DFT results

| Crystal | Symmetry | Case | Theory | Remark | Specific surface energy [J m-2] |
|---|---|---|---|---|---|
| Te | P212121 | (010) surface, 4.2 Å film | r2SCAN | - | 0.10 |
| Fe₃Ni₂ (100) | Pmna, No. 53 | 4.0 Å film | PBEsol | - | 2.45 |
| YPt₅Al₂ (100) | I4/mmm, No. 139 | 10.2 Å film | optB88-vdW | doubtful: it includes the strain energy of another functional's geometry | 1.85 |
| Y₂GaTe (001) | Cmcm, No. 63 | 10.3 Å film | PET-OMat-S (machine-learned potential) | - | 0.94 |
| Cu6Zn | R-3 | (10-11) surface, 12.7 Å film | BEEF-vdW | doubtful: it includes the strain energy of another functional's geometry | 1.53 |
| BaNiO3 | P63mc | (11-20) surface, 5.6 Å film | HSE06 | doubtful: it includes the strain energy of another functional's geometry | 0.87 |
| MgVRu₂ (110) | P4/mmm, No. 123 | 6.3 Å film | HISS | doubtful: it includes the strain energy of another functional's geometry | 2.72 |
| LiCe₂O₃H (100) | Immm, No. 71 | 3.4 Å film | PBEsol+SOC | - | 0.91 |
| In₂Sn₅ (100) | Immm, No. 71 | 8.5 Å film | r2SCAN | - | 0.28 |
| MgY₂Se₃ (110) | I4/mmm, No. 139 | 11.2 Å film | PBEsol | - | 0.56 |
| SrTlO₂Br (010) | P2₁/m, No. 11 | 4.4 Å film | PBEsol+D3(BJ) | doubtful: it includes the strain energy of another functional's geometry | 0.58 |
| orthorhombic UB₂C (001) | - | 8.1 Å film | PET-MAD-S 1.6 (machine-learned potential) | - | 2.98 |
| Ta2Nb5 | I4/mmm | (110) surface, 9.3 Å film | r2SCAN | - | 2.30 |
| Ni₂CuGe₄ (0001) | R3̄m, No. 166 | 16.2 Å film | r2SCAN | - | 1.06 |
| CaLa₄Zn₅ (110) | P4/mmm, No. 123 | 10.4 Å film | r2SCAN+rVV10 | - | 0.94 |
| ZnO | Pnma | (100) surface, 8.5 Å film | r2SCAN+D3(BJ)-ATM | - | 1.00 |